Simulation summary

Task: estimate the r2SCAN on HSE06 geometries result for a complex of a substitutional In dopant and Fe in an interstitial position (In_{Si}–Feᵢ) in Si-I (charge +1, spin 2, about Cs symmetry, nucleus: Si with 4 Si at 2.34 to 2.40 Å and 1 Fe at 2.84 Å, 2.84 Å from the atom with the most spin, mean of 2 alike).
Answer: Voronoi spin population of the atom -0.003 electrons

Q: What does DD-PBE0 on HSE06 geometries give for a complex of the O vacancy and the O vacancy (V_{O}–V_{O}) in quartz (SiO₂) [P3₂21, No. 154] (charge +1, spin 1/2, about C1 symmetry, nucleus: Si with 4 O at 1.58 to 1.81 Å, part of the defect, 4.85 Å from the atom with the most spin) (remark: this charge is never the stable one)?
A: The Voronoi spin population of the atom is 0.000 electrons.

Q: What does HSE06 give for Cu at the Ti position (Cu_{Ti}) in rutile (TiO₂) (charge 0, spin 3/2, about C1 symmetry, nucleus: Cu with 6 O at 1.96 to 1.99 Å, part of the defect and with the most spin) (remark: a lower, rearranged state exists)?
A: The Voronoi spin population of the atom is 1.098 electrons, the s contribution to the site's PAW-sphere spin magnetisation is -0.008 electrons, the PAW-sphere p spin population of the atom is -0.014 electrons and the atomic d spin population ρ_d (PAW sphere) is 1.125 electrons.

Q: What does PBEsol on HSE06 geometries give for a complex of the O vacancy and the O vacancy (V_{O}–V_{O}) in monoclinic ZrO₂ (charge -1, spin 1/2, on the O site with 4 Zr at a mean 2.21 Å and the O site with 4 Zr at a mean 2.21 Å, about Ci symmetry, nucleus: Zr with 7 O at 2.03 to 2.29 Å, 3.93 Å from the atom with the most spin, mean of 2 alike)?
A: The Voronoi spin population of the atom is 0.002 electrons.